At the DD-r2SCANH with spin-orbit coupling level, CaBiO2Cl (P21/m) shows a bandgap difference (lowest direct − fundamental, DD-r2SCANH) of 0.43 eV.
At the r2SCAN+rVV10 level, Sr3Ni4As4 (Immm) shows a cell volume per atom of 19.1 Å³ per atom.
At the HSE06 hybrid DFT level, Mg2Te3O8 (C2/c) shows a formation energy from the elements of -1.61 eV atom⁻¹.
According to r2SCAN meta-GGA, BaZn2O3 (barium zinc oxide) (Immm) has a cell volume per atom of 13.3 Å³ per atom.
According to r2SCAN meta-GGA, trigonal LN has a formation energy from the elements of -2.80 eV atom⁻¹. As measured, it has a formation enthalpy of -1365.2 kJ/mol (hexagonal, 298 K).
According to r2SCAN+rVV10, the (113) face of BaGa2Te2Se2 (Cccm) has a surface energy per unit area of 0.43 J/m².
According to r2SCAN+U, La2MgMoO6 (lanthanum magnesium molybdenum oxide) (P-1) has a K_0 of 152 GPa.
At the r2SCAN meta-GGA level, Pr3CoC4 (praseodymium cobalt carbide) (C2/m) (remark: 4f moments left out) shows a magnetic moment per atom of 0.00 μB per atom.
According to HSE06 hybrid DFT, Sr9Cu2Zn4O14 (strontium copper zinc oxide) (C2/m) has a magnetic moment per atom of 0.00 μB per atom.
At the HSE06 hybrid DFT level, Mg7CdTa16O48 (magnesium cadmium tantalum oxide) (Fmmm) shows a formation energy from the elements of -2.92 eV atom⁻¹.
According to RPBE, the (11-20) face of Pd3Au2Bi intermetallic (P-3m1) has an energy of adsorption of OOH (GGA-RPBE) of 4.26 eV.
According to the study of a defect (r2SCAN, against HSE06's band edges), interstitial Se in LuAlO3 (Pnma) has a defect formation energy at mid-gap under the most favorable growth conditions of 10.28 eV and a ΔE_f of the interstitial (E_F at mid-gap, μ of the pure element) of 10.28 eV.